Task: estimate the HSE result for a neutral vanadium-on-Hf antisite defect in Ga4V2Hf (space group I4/mmm, no. 139) (28-atom host supercell, chemical potentials taken from the elemental phases) (remark: doubtful: it includes the strain energy of another functional's geometry).
Answer: formation energy 0.71 eV

Q: What does TM give for neutral interstitial Ir in IrSc6O12 (space group R-3, no. 148) (38-atom host supercell, chemical potentials taken from the elemental phases) (remark: doubtful: it includes the strain energy of another functional's geometry)?
A: The formation energy is 2.03 eV.

Q: What does PBEsol+D3(BJ) give for a freestanding sheet of Sb2SSeI2 (space group Pm, no. 6) (thickness 1 layer)?
A: The mean electron effective mass is 0.32 m_e.

Q: What does GAM give for the (110) surface of Sc3GaO (space group Cmcm) (6.4 Å film)?
A: The work function is 3.06 eV.

Task: estimate the rev-vdW-DF2 result for a neutral interstitial B atom in TaZrSi (space group P4/nmm, no. 129) (periodic cell with 24 atoms).
Answer: density of states within about 0.4 eV of the Fermi level 0.433 states/eV per atom

Q: What does r2SCAN-L give for GeSi7C7Sn (space group P3m1)?
A: The density of states within about 0.4 eV of the Fermi level is 0.128 states/eV per atom.

Task: estimate the r²SCAN result for CaLa5Au6 (space group C2/m).
Answer: lattice constant a 9.192 Å, lattice constant b 15.89 Å and lattice constant c 5.317 Å

Q: What does r²SCAN give for a neutral Mo-on-Ti antisite defect (site 1 of 2) in Mo3NbTi4C4 (space group R3m, no. 160) (periodic cell with 24 atoms)?
A: The mean outward shift of the defect site's first shell of neighbours is 0.001 Å and the largest shift of a host atom is 0.031 Å.

Q: What does r2SCAN+rVV10 give for a neutral Te vacancy (3-fold site) in NiBa2Te4O10Cl2 (space group P-1, no. 2) (38-atom host supercell, chemical potentials taken from the elemental phases) (remark: doubtful: it includes the strain energy of another functional's geometry)?
A: The formation energy is 6.84 eV.

Q: What does r²SCAN give for GaIn2Mg3Ca3 (space group P-62m, no. 189)?
A: The volume is 26.3 Å³/atom.

Q: What does PET-OMat-S (machine-learned potential) give for Fe2Ti3ZrAs3 (space group Amm2, no. 38)?
A: The transverse speed of sound in a polycrystal is 3.298 km/s and the elastic Debye temperature is 440.2 K.

Task: estimate the GGA-PBEsol result for the (010) surface plane of IrPdTe3 (space group Cmc21, no. 36) (film 10.4 angstroms in thickness).
Answer: density of states within about 0.2 eV of the Fermi level 0.686 states/eV per atom

Q: What does vdW-DF2 give for Ag2Te2S (space group C2/m, no. 12) (remark: doubtful: it includes the strain energy of another functional's geometry)?
A: The formation energy is 0.08 eV/atom.

Task: estimate the r²SCAN result for a neutral interstitial O atom in Ni2Pt3Fe7 (space group P2/m, no. 10) (periodic cell with 24 atoms).
Answer: density of states within about 0.4 eV of the Fermi level 0.568 states/eV per atom, spin polarisation near the Fermi level -55.26 %, net spin moment of the cell 47.71 μB and largest spin moment on one atom 3.141 μB

Task: estimate the r²SCAN result for Ba substituting for La in Y2LaMg9 (space group R-3m, no. 166) (site fraction 1/4).
Answer: substitution energy 0.20 eV

Task: estimate the rVV10 result for a neutral Re-on-Ta antisite defect (site 2 of 2) in ReTa3Se8 (space group Imm2, no. 44) (24-atom host supercell, chemical potentials taken from the elemental phases).
Answer: formation energy 0.82 eV

Q: What does HSE give for the (100) surface plane of InTa2Se2S2 (space group Imm2, no. 44) (film 8.5 angstroms in thickness) (remark: doubtful: it includes the strain energy of another functional's geometry)?
A: The surface energy is 0.94 J/m2.

Task: estimate the HSE result for Ga7InP8 (space group I-4m2, no. 119).
Answer: calculated widest gap near the Fermi level 2.208 eV and calculated gap between filled and empty levels 2.208 eV

Task: estimate the r²SCAN result for Zr substituting for Cu in Cu2BaO2 (space group I41/amd, no. 141) (site fraction 1/12).
Answer: substitution energy 0.09 eV

Task: estimate the PET-OMat-S (machine-learned potential) result for Sc2Rh3Ga (space group P-3m1).
Answer: volume 15.8 Å³/atom

Task: estimate the HSE result for a freestanding sheet of V2Pd3S8.
Answer: ionization energy 7.62 eV

Q: What does rev-vdW-DF2 give for the (100) surface plane of GaCuSrN (space group P4/nmm, no. 129) (film 3.7 angstroms in thickness)?
A: The work function is 2.53 eV.

Q: What does HSE give for Ga substituting for As in IrHf4As (space group P4/mcc, no. 124) (site fraction 1/4)?
A: The substitution energy is 1.07 eV.

Q: What does HISS give for Mo10WTi3Ta2 (space group Pmmm, no. 47)?
A: The calculated band gap is 0.00 eV.